{"formula": "Ag₅Cu (110)", "sg": "P4/mmm, #123", "case": "6.0 Å film", "xc": "r2SCAN", "workfunction [eV]": 4.34}
{"formula": "Ru₂CoAg (11-20)", "sg": "P3m1, #156", "case": "5.4 Å film", "xc": "PBEsol", "remark": "doubtful", "workfunction [eV]": 4.43}
{"formula": "YPdAs (100)", "sg": "Pnma, #62", "case": "3.5 Å film", "xc": "rev-vdW-DF2", "workfunction [eV]": 2.83}
{"formula": "LaY₄P₅ (010)", "sg": "Immm, #71", "case": "11.4 Å film", "xc": "r2SCAN", "workfunction [eV]": 3.88}
{"formula": "MnCoGa (100)", "sg": "I4mm, #107", "case": "5.9 Å film", "xc": "PBEsol", "workfunction [eV]": 4.06}
{"formula": "Y₃Pd₂ (100)", "sg": "P4/mbm, #127", "case": "15.4 Å film", "xc": "PBEsol", "workfunction [eV]": 3.44}
{"formula": "Sc₄GaGeC₂ (11-20)", "sg": "P-6m2, #187", "case": "4.9 Å film", "xc": "r2SCAN+SOC", "remark": "doubtful", "workfunction [eV]": 3.18}
{"formula": "SrInP (100)", "sg": "Pnma, #62", "case": "7.4 Å film", "xc": "PBEsol", "workfunction [eV]": 3.72}
{"formula": "SrMgPd₂ (11-20)", "sg": "R-3m, #166", "case": "9.0 Å film", "xc": "r2SCAN+rVV10", "workfunction [eV]": 3.52}
{"formula": "ScRhSi₃ (100)", "sg": "Cmmm, #65", "case": "3.9 Å film", "xc": "HSE06", "remark": "doubtful", "workfunction [eV]": 4.59}
{"formula": "Sc₃Ni₂Ga (101)", "sg": "P4/mmm, #123", "case": "12.0 Å film", "xc": "OFR2", "workfunction [eV]": 3.64}
{"formula": "Ti₄CrAlN₂ (11-20)", "sg": "P-6m2, #187", "case": "7.3 Å film", "xc": "HSE06", "remark": "doubtful: this k-mesh is coarse for a metal", "workfunction [eV]": 3.16}
{"formula": "CaMg5Ag2", "sg": "Immm", "case": "(100) surface, 5.4 Å film", "xc": "r2SCAN", "workfunction [eV]": 3.50}
{"formula": "Ag₄CuAl₃ (110)", "sg": "P2/m, #10", "case": "4.9 Å film", "xc": "HSEsol", "workfunction [eV]": 4.50}
{"formula": "Ca₃Mg₃In₂Ga (10-10)", "sg": "P-62m, #189", "case": "20.6 Å film", "xc": "LDA", "workfunction [eV]": 2.65}
{"formula": "BaPd2Ge", "sg": "R-3m", "case": "(11-20) surface, 8.7 Å film", "xc": "r2SCAN+rVV10", "workfunction [eV]": 3.26}
{"formula": "VPtS4", "sg": "C2/m", "case": "sheet, 1 layer", "xc": "rVV10", "workfunction [eV]": 6.03}
{"formula": "TaNb2", "case": "(001) film, about 10 Å thick", "xc": "HSE12", "workfunction [eV]": 3.70}
{"formula": "LaIrAl", "case": "(010) thin film, about 8 Å thick (on the ordered crystal's own axes), with Sb for the outermost Al", "xc": "r2SCAN", "workfunction [eV]": 3.36}
{"formula": "MgTi₂C (11-20)", "sg": "R3m, #160", "case": "9.2 Å film", "xc": "PBEsol", "workfunction [eV]": 3.33}
{"formula": "CaAuIn₂ (010)", "sg": "Cmcm, #63", "case": "10.8 Å film", "xc": "r2SCAN", "workfunction [eV]": 3.20}
{"formula": "UCoAl (10-10)", "sg": "P-62m, #189", "case": "22.3 Å film", "xc": "r2SCAN", "remark": "doubtful", "workfunction [eV]": 3.09}
{"formula": "CuSe₂ (0001)", "sg": "P6₃/mmc, #194", "case": "9.7 Å film", "xc": "PBEsol", "workfunction [eV]": 5.95}
{"formula": "Sr₂Pt₂Al₃ (100)", "sg": "C2/m, #12", "case": "9.7 Å film", "xc": "SOGGA", "workfunction [eV]": 3.00}
{"formula": "Ba₂Pt₂Al (10-11)", "sg": "R-3m, #166", "case": "15.0 Å film", "xc": "HSE06", "remark": "doubtful: the cells may differ in a second way, such as a distortion that only some of them made, so their differences needn't come from the stated change", "workfunction [eV]": 2.84}
{"formula": "Ca₂NiCu (11-20)", "sg": "R3m, #160", "case": "8.1 Å film", "xc": "LDA", "workfunction [eV]": 3.27}
{"formula": "As₂S₂Se", "case": "Pb dopant on an As site (Pb_As) (site 2 of 2) in a sheet, 1 in 8", "xc": "optB86b-vdW", "remark": "doubtful", "workfunction [eV]": 5.86}
{"formula": "TaMo", "sg": "C2/m", "case": "(010) surface, 6.8 Å film", "xc": "r2SCAN", "workfunction [eV]": 4.75}
{"formula": "Pd₈Al", "case": "(001) thin film, about 8 Å thick", "xc": "optPBE-vdW", "workfunction [eV]": 5.19}
{"formula": "LaRuIn₄", "case": "(001) thin film, about 15 Å thick (on the ordered crystal's own axes), with Ga for the outermost In", "xc": "r2SCAN", "workfunction [eV]": 3.16}
{"formula": "Hf2RuRh", "sg": "Fm-3m", "case": "(110) surface, 4.6 Å film", "xc": "HSE06", "workfunction [eV]": 4.01}
{"formula": "TiAu2Al", "case": "(110) film, about 9 Å thick", "xc": "r2SCAN", "workfunction [eV]": 4.37}